Computed values

r2SCAN meta-GGA run on Mo1 Ni1 Ti2 [P4/mmm, no. 123] finished: bulk modulus = 178 GPa
r²SCAN+U run on Mo1 O6 Sb1 Sr1 [P3̄1c, no. 163] finished: bulk modulus = 97 GPa